Simulation summary

pair of neutral B and Y atoms in vacuum, lowest-energy spin-unrestricted solution found by scalar-relativistic r2SCAN → ⟨S**2⟩ at r = 1.5 Å 0.00, ⟨S**2⟩ at r = 1.6 Å 0.00, ⟨S**2⟩ at r = 1.8 Å 2.02, ⟨S**2⟩ at r = 2 Å 6.00
pair of neutral Ar and Mo atoms in vacuum, lowest-energy spin-unrestricted solution found by scalar-relativistic r2SCAN → ⟨S**2⟩ at r = 3.25 Å 12, ⟨S**2⟩ at r = 3.5 Å 12